At the r²SCAN+rVV10 level, 4-atom tantalum cluster on the (111) surface of copper (lowest form found, unreacted with the surface) (remark: this method missed its lab check) shows a binding energy per atom against isolated adatoms (positive if bound) of 2.09 eV, an energy per atom relative to the bulk metal of 2.13 eV, a binding energy per atom against free atoms (positive if bound) of 6.17 eV and an energy to split into adsorbed clusters of 2 and 2 atoms of 3.75 eV.
At the RPBE level, Rh_6 cluster on the clean Ta-terminated θ-TaN(0001) surface (lowest form found, unreacted with the surface) (remark: the same calculation in r2SCAN+rVV10 missed its lab check; a larger cell may hold a lower, longer shape) shows a binding energy per atom against isolated adatoms (positive if bound) of -0.18 eV, an energy to detach one atom as an isolated adatom of -0.45 eV, an energy per atom relative to the bulk metal of -1.03 eV, a binding energy per atom against free atoms (positive if bound) of 6.02 eV, an energy to split into adsorbed clusters of 4 and 2 atoms of -0.35 eV and an energy to split into adsorbed clusters of 3 and 3 atoms of -0.43 eV.
At the rev-vdW-DF2 level, a 5-atom Mg cluster on bare α-Al2O3(0001) (lowest form found, unreacted with the surface) (remark: the same calculation in r2SCAN+rVV10 missed its lab check) shows a binding energy per atom against isolated adatoms (positive if bound) of 0.29 eV, an energy to detach one atom as an isolated adatom of 0.67 eV, an energy per atom relative to the bulk metal of -0.16 eV, a binding energy per atom against free atoms (positive if bound) of 1.53 eV and an energy to split into adsorbed clusters of 3 and 2 atoms of 0.74 eV.
At the DFT-PBEsol level, Mo_4/α-cristobalite SiO2(101), F coverage 4.9 per nm² (lowest form found, unreacted with the surface) (remark: the same calculation in r2SCAN+rVV10 missed its lab check; rests on an intact structure that is metastable against reacting with the surface) shows a binding energy per atom against isolated adatoms (positive if bound) of 3.48 eV, an energy per atom relative to the bulk metal of 3.58 eV, a binding energy per atom against free atoms (positive if bound) of 3.54 eV and an energy to split into adsorbed clusters of 2 and 2 atoms of 4.61 eV.